Formula; Symmetry; Theory; Computed E_LUMO − E_HOMO [eV]
InSb₂Se₃; P3̄m1, No. 164; B3LYP; 0.023
Sc₂GeSe₄; R3m, No. 160; r2SCAN; 0.132